Computed values

compound & space group & functional & remark & ω_max(Γ) [cm⁻¹] \\
\hline
CsRbBi₂F₈ & C2 & SevenNet-l3i5+D3(BJ) (machine-learned potential) & without LO-TO splitting & 426 \\
MgIn2GeN4 & I-42m & r2SCAN+D3(BJ)-ATM & without LO-TO splitting & 701 \\